Calculated properties

Ge6 Pt7 Sc4 (1 1 0) surface (Im3̄m)
functional: DFT (r2SCAN)
γ_surf: 1.36 J/m²

Cu9 Mn3 Sb7 Sc2 (123̄0) surface (P6̄)
functional: DFT (r2SCAN)
remark: perhaps lowered by a distortion
γ_surf: 0.59 J/m²

cubic perovskite SrNbO3 (Pm-3m), (110) surface
functional: DFT (r2SCAN)
γ_surf: 1.49 J/m²

InAsS3 (Cmc21), (010) surface
functional: r²SCAN+rVV10
γ_surf: 0.14 J/m²

Be1 Cu1 Ga1 Se3 (2 0 1̄) surface (Cm)
functional: r²SCAN+rVV10
γ_surf: 0.72 J/m²

Ti2CrRh (Fm-3m), (111) surface
functional: DFT (r2SCAN)
γ_surf: 2.10 J/m²

Al1 B2 Fe2 (1 0 1) surface (Cmmm)
functional: DFT (r2SCAN)
γ_surf: 2.30 J/m²

Sc2Ir (Fd-3m), (110) surface
functional: DFT (r2SCAN)
γ_surf: 1.52 J/m²

Co3 Mn2 Si1 (101̄2) surface (P6₃/mmc)
functional: DFT (r2SCAN)
γ_surf: 2.18 J/m²

Fe7 Ir1 (4 1 1) surface (Im3̄m)
functional: DFT (r2SCAN)
γ_surf: 2.65 J/m²

ZrRhSn (P-62c), (10-10) surface
functional: DFT (r2SCAN)
γ_surf: 1.59 J/m²

RbAg3Te2 (C2/m), (311) surface
functional: DFT (r2SCAN)
γ_surf: 0.30 J/m²

TeBrCl (P21/c), (111) surface
functional: r²SCAN+rVV10
γ_surf: 0.19 J/m²

PrMnO4 (I41/amd), (100) surface
functional: DFT (r2SCAN)
γ_surf: 0.55 J/m²

Fe1 Mn2 O6 Ta1 (101̄4) surface (R3)
functional: r²SCAN+U
γ_surf: 1.04 J/m²

ilmenite nickel titanium oxide (101̄7) surface
functional: DFT (r2SCAN)
γ_surf: 1.14 J/m²

Ge6 Os7 Sc4 (1 1 1) surface (Im3̄m)
functional: DFT (r2SCAN)
γ_surf: 1.79 J/m²

Al1 Co1 Fe2 (0 1 0) surface (Immm)
functional: DFT (r2SCAN)
γ_surf: 2.32 J/m²

Cs1 Cu2 P1 (1 1 6) surface (I4₁/amd)
functional: r²SCAN+rVV10
γ_surf: 0.68 J/m²

Pd3 Ti2 (1 0 0) surface (Cmcm)
functional: DFT (r2SCAN)
γ_surf: 1.97 J/m²

Li1 Mo1 S2 (1̄ 1 1) surface (P1̄)
functional: r²SCAN+rVV10
remark: perhaps lowered by a distortion
γ_surf: 0.77 J/m²

Li3RhAl4 (Im-3m), (110) surface
functional: DFT (r2SCAN)
γ_surf: 0.91 J/m²

B3 La1 O10 Sr4 (1 3 0) surface (Cm)
functional: DFT (r2SCAN)
γ_surf: 0.89 J/m²

Fe6Ga (C2/m), (311) surface
functional: DFT (r2SCAN)
γ_surf: 2.25 J/m²

farringtonite (tribasic magnesium phosphate), (0 0 1) surface plane
functional: DFT (r2SCAN)
γ_surf: 0.96 J/m²

beta-Zr₂N₂S (0001) surface
functional: DFT (r2SCAN)
γ_surf: 1.18 J/m²

Co3 Fe1 Ge1 (1 0 0) surface (Cmcm)
functional: DFT (r2SCAN)
γ_surf: 2.02 J/m²

Ca3 N1 P1 (3 1 0) surface (Pm3̄m)
functional: r²SCAN+rVV10
γ_surf: 1.14 J/m²

Pa1 Zn3 (202̄1) surface (P6₃/mmc)
functional: DFT (r2SCAN)
γ_surf: 1.46 J/m²

Ba8 H1 P5 (1 1 0) surface (I4̄)
functional: r²SCAN+rVV10
γ_surf: 0.59 J/m²

Ga1 N1 Ti1 V1 (101̄1) surface (P3̄m1)
functional: DFT (r2SCAN)
γ_surf: 1.95 J/m²

Bi1 Mg3 Rh3 (112̄0) surface (R3̄m)
functional: DFT (r2SCAN)
γ_surf: 1.12 J/m²